Compound; Space group; Method; E_form [eV per atom]
AgAlGeSe4; I-4; r2SCAN; -0.6